Computed values

crystal; space group; system; experiment; functional; magnetic moment [Bohr magnetons per atom]
hexagonal Ni9V3La2As7; P-6, No. 174; -; -; DFT-PBE; 0.00
rhombohedral AlVO3; R-3, No. 148; -; -; DFT-r2SCAN; 0.00
Cs2OsCl3Br3; Fmm2; -; -; DFT-PBE; 0.22
trigonal Al2Co; P-3m1, No. 164; under 2 GPa; -; DFT-PBEsol; 0.12
orthorhombic HfCr2Si2; Pbcm, No. 57; -; -; DFT-PBE; 0.18
tetragonal NbRuSr2O6; P4/mmm, No. 123; under 1.5 GPa; -; revPBE; 0.00
rhombohedral ZrFe2SrO6; R32, No. 155; -; -; DFT-PBEsol; 0.60
R-phase bismuth ferrite; -; (0001) biaxial strain, ε = +1%; BiFeO3 (perovskite): saturation moment per atom 0.01 μB (in a saturating field, 5 K, weak ferromagnetism of canted antiferromagnet, epitaxial film, SQUID magnetometry); MS2; 0.00
hexagonal TiCo6SiGe5; P6mm, No. 183; +0.75% uniaxial deformation along [0001]; -; DFT-PBE; 0.04
cubic CeTl3F6; Fm-3m, No. 225; under 2 GPa; -; DFT-HSE06; 0.10
hexagonal VWS2Te2; P-6m2, No. 187; -; -; PBE+D3(BJ); 0.15
tetragonal ordered Fe2Sb0.5P0.5; P4mm, No. 99; -; -; revPBE; 0.00